DFT results

1L-MoSe<sub>2</sub> on polar 1L-Ga<sub>2</sub>Se<sub>3</sub> (α-In<sub>2</sub>Se<sub>3</sub> type) (2×2/√3×√3 stacking, 30° rotation, mismatch taken up by the polar layer, its dipole and fourfold-coordinated side facing MoSe<sub>2</sub>) was studied in rev-vdW-DF2 (remark: not checked against measurements; sensitive to the choice of valence shells), where its binding energy between the layers equals 15.49 meV Å⁻² and its van der Waals gap (distance between facing atomic planes) equals 3.470 angstrom. a bilayer of PtSSe (Se-Pt-S from the bottom) on ZrS2 sliding from AbC AbC to AbC BcA stacking (sites lettered from the bottom, anions in capitals, strained to a common lattice) was studied in rev-vdW-DF2 (remark: not checked against measurements; sensitive to the choice of valence shells), where its interlayer binding energy in AbC AbC stacking equals 20.35 meV Å⁻², its interlayer slip barrier from AbC AbC stacking equals 31.83 meV per unit cell, its energy barrier per unit area for interlayer sliding away from AbC AbC stacking equals 2.770 meV Å⁻², its interlayer sliding barrier out of the AbC BcA stacking equals 6.13 meV per unit cell and its maximum interlayer shear stress for sliding out of AbC AbC stacking equals 570 MPa. a GaSe multilayer of 5 layers with stacking sequence AbbA, CaaC, AbbA, CaaC, AbbA (stacking sequence read from the bottom up, capital letters denote anions) was studied in rev-vdW-DF2 (remark: not checked against measurements; sensitive to the choice of valence shells), where its per-interface interlayer cohesive energy equals 15.65 meV Å⁻². Within optB86b-vdW, 4-layer WS<sub>2</sub> with AbA CaC BcB CbC stacking (stacking sequence read from the bottom up, capital letters denote anions) (remark: not checked against measurements; this method probably binds layers somewhat too strongly) is found to have a per-interface interlayer cohesive energy of 25.16 meV Å⁻².